A W substitutional on In in monoclinic GaInO4Zn [P2/m, monoclinic] (ordered cation arrangement, most stable geometry at each charge q) was studied in DD-r2SCAN (remark: the supercell may bias an open shell's anisotropy; not checked against measurements), where its gradient of formation energy against tensile biaxial strain, (001) plane, charge +1, p-type limit (E_F at VBM) equals 96 meV/% and its formation energy change per unit tensile strain under [100] uniaxial stress, q = +1, E_F at the valence band maximum equals 2 meV/%.
Within r2SCAN on r2SCAN+rVV10 geometries, a Cl atom (bonded to Si; one of 3 alike) of intact adsorbed SiCl4 on Ru(0001)-(2×2) with 0.25 ML of O in hcp sites (adsorbate coverage of 0.99 per nm²) (remark: at best metastable, as a reacted form is lower) is found to have an initial-state Bader charge of Cl (no core hole) of -0.72 e, a Bader charge of Cl with the core hole (hole charge included) of -0.05 e and a Bader electron gain ΔN of the adsorbate in response to core ionization (overestimates the transferred charge) of 0.49.
SiH4 on AlN(0001) carrying F at a 3:4 ratio to the top Al atoms (1.00 intact molecules per nm²) was studied in HSE06-D3//r2SCAN+rVV10 (remark: not checked against measurements; the slab has an unscreened polarization field; a bond of the surface opens), where its E_slab+ads − E_slab − E_ads,free equals -0.95 eV.
an extra Ag atom in amorphous Na2Si2O5 (charge -1, Fermi level at mid-gap, mean over cells' lowest sites) was studied in r2SCAN (remark: not checked against measurements; a learned potential made the glass), where its E_sol (ref. bulk Ag) equals 3.67 eV and its solution energy relative to a free Ag atom equals 0.80 eV.
the reaction MoCp(CO)2* → Mo(CO)2* + (Cp)* on Mo(321) was studied in RPBE//rev-vdW-DF2 (remark: this method puts whole depositions too far uphill), where its ΔE_rxn (species adsorbed separately) equals -0.62 eV.
The etch step (*Si)2(*SiH)SiCl + HCl(g) → (*Si)(*SiH)SiCl2 + *SiH (HCl breaking the Si-Si back bond) on Si(100)-(2×1):H with one H on each dimer atom (A = 1.18 nm² per surface cell) was studied in ωB97M-V//r2SCAN+rVV10 (remark: not checked against measurements; other bonds change too), where its E(product) − E(separated reactants) equals -0.21 eV.
the gas-phase dissociation Pt(cod) → Pt + cod (cod: 1,5-cyclooctadiene) was studied in ωB97M-V//ωB97X-D3(BJ) (remark: not checked against measurements; a ground state's spin is unsure), where its BDE(0 K) equals 2.23 eV.
Within rev-vdW-DF2, a vacancy of S in unsupported monolayer GeS in the puckered phase (remark: its spin or shape changed in this method; such values missed their lab check) is found to have a trap level E_t − E_v (0/+1) of 0.11 eV, a trap depth E_c − E_t (0/+1) of 1.54 eV and a vacuum-referenced (+1/0) charge transition level of -5.04 eV.
cubic AlIr(210) [Pm-3m, cubic] (outer planes as cut: Al/Ir/Al/Ir at depths of 0.0/0.7/1.3/2.0 Å) was studied in rev-vdW-DF2 (remark: not checked against measurements), where its E_vac − E_F equals 4.30 eV.
Within r2SCAN+rVV10, one H2 molecule in non-crystalline SiC hydrogenated to 42 at.% H (cell formula Si40C44H60) (at one cell's bottleneck, in a ring of 11 Si and 11 C atoms, centred 1.59 Å from the nearest atom of the undisturbed glass, closest contact H to H 1.66 Å, at the transition state) (remark: the glass is a bond-switching model) is found to have a harmonic wavenumber ν̃ of the highest-frequency guest mode in a rigid glass matrix of 4400 cm⁻¹, a 2nd highest harmonic frequency from the guest-only partial Hessian of 820 cm⁻¹, an ω_harm of the guest (3rd highest mode, fixed host) of 480 cm⁻¹, a 4th highest harmonic frequency of the guest (host atoms fixed) of 410 cm⁻¹ and a 5th highest harmonic frequency of the guest (host atoms fixed) of 230 cm⁻¹.
Within RPBE, a 6-atom Au cluster on bare β-Mo2N(001) (putative global minimum, unreacted with the surface) (remark: the same calculation in r2SCAN+rVV10 missed its lab check; a cluster changed between flat and heaped in this method; the flat form isn't level) is found to have a cluster binding energy per atom vs. separated adatoms on the surface (positive = bound) of -0.16 eV, an energy to remove one atom from the cluster as an isolated adatom of -0.69 eV, an energy per atom relative to the bulk metal of -0.29 eV, a mean adsorption energy per atom relative to free atoms (positive = exothermic) of 2.75 eV, a fragmentation energy into adsorbed clusters of 4 and 2 atoms of 0.83 eV and a fragmentation energy into adsorbed clusters of 3 and 3 atoms of 0.40 eV.
Within ωB97X-D3(BJ), gaseous PO2Cl (name: chlorodioxophosphorus) is found to have a stockholder (Hirshfeld) charge on P of 0.58 e, a partial charge per O atom (Hirshfeld) of -0.31 e and a stockholder (Hirshfeld) charge on Cl of 0.04 e.
The band of the antisymmetric Si-O stretch of O bonded to two Si (one mode per cell) at the reacting site after the step O-H* + Si(nPr)(OMe)3 → O-Si(nPr)(OMe)2* + MeOH on a-SiO2 (4.1 OH/nm²) (A_cell = 1.5 nm²) was studied in rev-vdW-DF2 (remark: not checked against measurements; one small patch, and a learned potential made the glass; the product may have lower forms), where its IR intensity per cell with the field normal to the surface equals 160 km/mol.
Within transition-state theory on rev-vdW-DF2//r2SCAN+rVV10, the reaction FC6H4NH2 → C6H5FN* + H* (by N-H scission) on bare Cu(111) (0.88 nm² cell, gas at 10 Pa) (remark: this method missed its lab check on sticking probabilities) is found to have an Arrhenius activation energy of the reaction from the adsorbed state at 250 °C of 1.36 eV, a lg(k/s⁻¹) for the reaction starting from the adsorbed state, 250 °C of 0.1, a base-10 logarithm of the reverse rate coefficient in s⁻¹ at 250 °C of 4.6 and a base-10 logarithm of the reactive sticking coefficient, 250 °C of -9.9.
A Zn atom (bonded to 4 O; 3.48 Å from the defect) at an O vacancy (charge 0; the missing O was bonded to 3 Ga; nearest metals Ga at 1.5 Å, Ga at 1.7 Å, Ga at 2.7 Å, Zn at 3.1 Å and Zn at 3.2 Å) in a-GaZnO (Ga:Zn = 1:1) was studied in LAK on r2SCAN geometries (remark: such values missed their lab check; a learned potential made the glass; the sign means little, as η is near 1), where its ⁶⁷Zn NMR quadrupolar coupling parameter C_Q equals 14.4 MHz.
AlN, layered hexagonal, buckling suppressed by constraint, cation-site dopants Mg (4.17%) and Ta (2.08%) (0 GPa, Al45Mg2TaN48 quasirandom supercell, single configuration) was studied in r2SCAN+rVV10 (remark: not checked against measurements), where its total energy relative to the wurtzite structure equals 184.6 meV per formula unit.
Within PBE0-D3(BJ)//ωB97X-D3(BJ), the gas-phase dissociation C2HF5 → C2F5 + H (parent molecule: pentafluoroethane) (remark: not checked against measurements) is found to have a BDE(0 K) of 4.17 eV.
a C5H5 adsorbate layer on the rhodium (111) surface (lateral cell area: 1.57 nm²) was studied in rev-vdW-DF2 (remark: not checked against measurements; a forced packing, past saturation), where its mean reaction energy per adsorbate for forming the adlayer from CH4(g) and H2(g), at 3.8 nm⁻² equals 4.76 eV.
Within PBEsol, a P substitutional on Ni in orthorhombic NiSi [Pnma, orthorhombic] (remark: not checked against measurements) is found to have a lowest principal value of the force dipole tensor (positive when it dilates the crystal) of 1.5 eV, an intermediate principal elastic dipole component (sign convention: positive = expansive) of 12.6 eV and an elastic dipole tensor, max. principal value (> 0 for expansion) of 12.9 eV.
Within RPBE//r2SCAN+rVV10, butanethiol adsorbed on disordered RuO2 layer on Ru(0001), with 3.8 OH per nm² (a model of ruthenium's native oxide) (1.57 nm² cell) (remark: not checked against measurements; its electronic state is in doubt; one patch of a glass that a learned potential made) is found to have an adsorption energy for molecular (undissociated) adsorption, negative if favorable of 0.05 eV.
Within LDA, a Janus MoSSe homobilayer with atomic sequence S-Mo-Se-Se-Mo-S and stacking sequence AbA BcB from bottom to top (stacking listed bottom to top, anions in uppercase, under an out-of-plane electric field D/ε0, positive pointing up, fixed atomic positions, step = top minus bottom vacuum potential, excluding the drop of the applied field itself) (remark: not checked against measurements) is found to have a potential step ΔV under a vertical field of -2 V/nm of -2211.6 mV, a potential step ΔV under a vertical field of -1 V/nm of -1131.1 mV, a potential step ΔV under a vertical field of -0.4 V/nm of -482.9 mV, a potential step ΔV under a vertical field of 0 V/nm of -50.6 mV, a potential step ΔV under a vertical field of 0.4 V/nm of 381.6 mV and a potential step ΔV under a vertical field of 1 V/nm of 1029.7 mV.
Within HSE06, interstitial H near the interface of SiO2 on the polar faces of 4H-SiC (model 3) (5.0 Å into the 4H-SiC from interface 1, the Si face, (0001), of 4H-SiC against SiO2, bonded to 1 C + 1 Si at charge +1, bonded to 4 Si at charge -1) (remark: one site in one model; its depth differs with its charge; this method missed its lab check) is found to have a U_eff (q = 0) of -1.40 eV.
A Cd substitutional on Si in zinc-blende GeSi (alloy with ordered site occupancies, energetically preferred defect structure taken separately for each charge) was studied in HSE06 (remark: not checked against measurements), where its defect level E(-1/-2) − E_v, hydrostatic strain with ΔV/V₀ = -1.5% equals 0.566 eV, its defect level E(-1/-2) − E_v, hydrostatic strain with ΔV/V₀ = +1.5% equals 0.560 eV, its charge transition level ε(-1/-2) relative to the VBM at -2% biaxial strain in the (001) plane, most favorable defect orientation equals 0.534 eV, its charge transition level ε(-1/-2) relative to the VBM at +2% biaxial strain in the (001) plane, most favorable defect orientation equals 0.450 eV, its ε(-1/-2) − E_VBM for the lowest-energy orientation under [110] uniaxial stress at -1% strain equals 0.538 eV and its ε(-1/-2) − E_VBM for the lowest-energy orientation under [110] uniaxial stress at +1% strain equals 0.546 eV.
The reaction Si-O + H2 → Si-H + H-O of one molecule with one Si-O bond in organosilicate glass (SiCOH) with one methyl group to each Si (modelled as Si22C22O33H66) (at one 1.64 Å bond picked for a low transition state, with the attacked Si bonded to 2 O and 2 C, and the leaving O to 2 Si at an angle of 137° to the bond) was studied in PBE0-D3(BJ) on r2SCAN+rVV10 geometries (remark: not checked against measurements; the glass is a bond-switching model), where its ΔE(free molecule + empty glass → pre-reaction complex) equals -0.02 eV.
Within HSE06 on r2SCAN geometries, an O atom (bonded to 3 Ga at 1.87 to 1.88 Å) in amorphous Ga2O3 (defect-free, quenched sample 2) (remark: such values missed their lab check; a learned potential made the glass) is found to have a ¹⁷O quadrupole coupling C_Q (eQV_zz/h) of 5.74 MHz.
Within scalar-relativistic r2SCAN, the He–Ta pair (neutral atoms, isolated) (lowest electronic state found, unrestricted calculation) is found to have a number of unpaired electrons (n_α − n_β) at r = 0.1 Å of 5, a number of unpaired electrons (n_α − n_β) at r = 0.125 Å of 5, a number of unpaired electrons (n_α − n_β) at r = 0.15 Å of 5, a number of unpaired electrons (n_α − n_β) at r = 0.2 Å of 5, a number of unpaired electrons (n_α − n_β) at r = 0.25 Å of 5 and a number of unpaired electrons (n_α − n_β) at r = 0.3 Å of 5.
Within CCSD(T)//PBE0-D3(BJ), the gas-phase reaction MoCl5(NHtBu) → MoCl5 + NHtBu (remark: not checked against measurements) is found to have a bond dissociation enthalpy, ΔH_298 of 160.7 kJ mol⁻¹.
An In atom (neighbours O at 2.12, 2.14, 2.14, 2.14 and 2.18 Å; nearest metal Zn at 3.18 Å; 4.81 Å from the defect) at an O vacancy holding one H (charge 0; as H on metal; the missing O was bonded to 2 In and 1 Zn; nearest metals In at 2.0 Å, In at 2.0 Å, Zn at 3.0 Å, Zn at 3.3 Å and In at 3.7 Å) in a-InZnO (In:Zn = 2:1) was studied in LAK on r2SCAN geometries (remark: not checked against measurements; a learned potential made the glass; it may ionize in a larger cell; the isotropic part lacks core polarization; this form is never the stable one in HSE06), where its ¹¹⁵In isotropic hyperfine coupling constant equals 52.0 MHz, its weakest principal hyperfine coupling to the indium-115 nucleus equals 51.4 MHz, its middle eigenvalue of the In-115 hyperfine matrix (ordered by magnitude) equals 51.7 MHz and its ¹¹⁵In hyperfine interaction along the principal axis of strongest coupling equals 53.0 MHz.
Within r2SCAN-D4//ωB97X-D3(BJ), gaseous PtI2 (name: platinum diiodide) (remark: not checked against measurements) is found to have an electron affinity E(optimized neutral) − E(optimized anion) of 3.24 eV.
Within PBE0-D3(BJ)//ωB97X-D3(BJ), the Cl-loss channel forming GaCl(OSiH3)⁻ in DEA to gaseous GaCl2(OSiH3) (remark: not checked against measurements) is found to have a thermodynamic threshold energy at 0 K of 1.21 eV.
Within B2GP-PLYP-D3(BJ)//ωB97X-D3(BJ), the gas-phase ion-pair formation e⁻ + YCl2(NEtMe) → YCl(NEtMe)⁺ (rearranged) + Cl⁻ + e⁻ (remark: not checked against measurements) is found to have a thermodynamic threshold energy at 0 K of 7.41 eV.
Within B2GP-PLYP-D3(BJ)//ωB97X-D3(BJ), gaseous Zr(OiPr)2 (name: diisopropoxozirconium) (remark: a ground state's spin is unsure) is found to have an electronic energy of the triplet state with respect to the singlet state of 0.03 eV.